Simulation summary

cubic RbKNaAuF<sub>6</sub> [F-43m, No. 216] / SevenNet-0 (machine-learned potential) (remark: without LO-TO splitting) / top optical phonon: 451 cm-1
orthorhombic Ru<sub>3</sub>Al<sub>2</sub>Si [Cmmm, No. 65] / MACE-MPA-0 (machine-learned potential) (remark: without LO-TO splitting) / top optical phonon: 341 cm-1
monoclinic Co<sub>7</sub>Ni<sub>3</sub> [C2/m, No. 12] / MACE-MPA-0 (machine-learned potential) (remark: without LO-TO splitting) / top optical phonon: 243 cm-1
tetragonal ordered Mg<sub>0.5</sub>Hg<sub>0.5</sub>GeAs<sub>2</sub> [I-4, No. 82] / GAM (remark: without LO-TO splitting) / top optical phonon: 257 cm-1
hexagonal SrAu<sub>3</sub>Ga<sub>2</sub> [P6/mmm, No. 191] / DFT (PBEsol) (remark: without LO-TO splitting) / top optical phonon: 197 cm-1
CoAgBi6 [R-3] / hybrid DFT (HSE06) (remark: without LO-TO splitting) / top optical phonon: 193 cm-1
orthorhombic Li<sub>5</sub>NI<sub>2</sub> [Immm, No. 71] / DFT (PBEsol) (remark: without LO-TO splitting) / top optical phonon: 618 cm-1
tetragonal TaAg<sub>2</sub>Al<sub>2</sub>Ge [I4/mmm, No. 139] / hybrid DFT (HSE06) (remark: without LO-TO splitting) / top optical phonon: 272 cm-1
tetragonal ordered Cd<sub>0.8</sub>Mg<sub>0.2</sub>Se [I-4, No. 82] / MACE-MPA-0 (machine-learned potential) (remark: without LO-TO splitting) / top optical phonon: 248 cm-1
tetragonal Ca<sub>2</sub>Ir<sub>4</sub>ZnSi<sub>3</sub> [P-4m2, No. 115] / DFT (PBEsol) (remark: without LO-TO splitting) / top optical phonon: 463 cm-1
orthorhombic Ba<sub>3</sub>Ti<sub>2</sub>O<sub>7</sub> [Imm2, No. 44] / rigid-ion Morse (force field) (remark: doubtful; without LO-TO splitting) / top optical phonon: 696 cm-1
rhombohedral Y<sub>2</sub>CoAuO<sub>6</sub> [R-3, No. 148] / PET-OMat-S (machine-learned potential) (remark: without LO-TO splitting) / top optical phonon: 523 cm-1